{"formula": "otherwise H-covered Si(110)", "case": "reaction SiHCl3(g) → SiHCl2* + Cl* (dissociative adsorption) at two bonded surface atoms (bare Si and bare Si), 1.25 nm² cell", "xc": "transition-state theory on r2SCAN+rVV10", "remark": "this method missed its lab check on barriers", "log10(rate/s⁻¹) per free site from the gas at 1 Torr, 400 °C": 1.7, "log10(rate/s⁻¹) per free site from the gas at 1 Torr, 600 °C": 1.6, "log10(rate/s⁻¹) per free site from the gas at 1 Torr, 800 °C": 1.6, "log10(rate/s⁻¹) per free site from the gas at 1 Torr, 1000 °C": 1.6, "log10 of the rate constant in s⁻¹ from the adsorbed state at 400 °C": 10.3, "log10 of the rate constant in s⁻¹ from the adsorbed state at 600 °C": 10.7}
{"formula": "bare (010) surface of NiSi (space group Pnma, b < a and b < c)", "case": "surface Ni atom (bonded to H and 4 Si, and to Si of the adsorbate; 0.1 Å above the adsorbate-free surface's top heavy atom) beside reacted SiH4 (split into SiH3 (on Ni and Si) and H (on Si)), coverage 0.89 per nm²", "xc": "r2SCAN on r2SCAN+rVV10 geometries", "remark": "the thin slab distorts; the surface is metastable, as it has a lower form; other products may be lower", "atoms-in-molecules (AIM) charge on Ni in the ground state [e]": -0.40, "Bader atomic charge q(Ni) in the core-hole final state, hole charge counted [e]": -0.01}
{"formula": "amorphous HfO2 with 6.7 OH/nm²", "case": "reaction [C4H9S]* + Hf(NMe2)4 → NMe2* + [C4H9S]Hf(NMe2)3 (Hf(NMe2)4 = tetrakis(dimethylamido)hafnium) at a full inhibitor layer of butanethiol (bound by BuSH + OH* → C4H9S* + H2O; 3.3 per nm²), less one molecule per cell,, 1.19 nm² cell, gas at 10 Pa", "xc": "transition-state theory on HSE06-D3(BJ)//r2SCAN+rVV10", "remark": "not checked against measurements; from a constrained structure, not a true saddle; in the adsorbed product the ligand only bridges to the surface; one patch of a glass that a learned potential made; other bonds change too; the products lie above the transition state; the top may be a constrained point on the way into the layer; with estimated vibrations", "log10 of the site-normalized net reaction rate in s⁻¹ at 150 °C, with competing channels neglected": -4.3, "log10 of the site-normalized net reaction rate in s⁻¹ at 250 °C, with competing channels neglected": -2.9, "log10 of the site-normalized net reaction rate in s⁻¹ at 350 °C, with competing channels neglected": -1.9}
{"formula": "the gas-phase dissociative ionization e⁻ + RuCpEt(CO)2 → RuCp(CO)2 + C2H5⁺ + 2 e⁻", "xc": "r2SCAN-D4//ωB97X-D3(BJ)", "remark": "not checked against measurements", "thermodynamic threshold (T = 0 K) [eV]": 10.33}
{"formula": "N_O defect in melt-quenched amorphous InGaZnO4 (quench rate: 3 K/ps)", "case": "at an O site originally bonded to Ga at 1.87 Å, Zn at 2.06 Å, In at 2.12 Å", "xc": "r2SCAN", "remark": "a learned potential made the glass; not checked against measurements, and a related check on crystals missed; one site in one model", "ε(1+/1-) − Ev [eV]": 0.48}
{"formula": "gas-phase dissociative electron attachment e⁻ + Al(iBu)3 → Al(iBu)2⁻ + iBu", "xc": "r2SCAN-D4//ωB97X-D3(BJ)", "remark": "not checked against measurements", "thermodynamic threshold (T = 0 K) [eV]": 2.15}
{"formula": "gaseous GeH(NMe2)", "case": "name: (dimethylamido)hydridogermanium", "xc": "ωB97X-D3(BJ)", "ZPE correction [eV]": 2.449}
{"formula": "the reaction Ru(cyclo[C(CH(CH3)2)CHCHC(CH2)CHCH])* → Ru* + cyclo[C(CH(CH3)2)CHCHC(CH2)CHCH]* on Ru(0001)", "xc": "r2SCAN+rVV10//rev-vdW-DF2", "remark": "this method puts whole depositions too far uphill", "surface reaction energy ΔE, each adsorbate in its own cell [eV]": -0.40}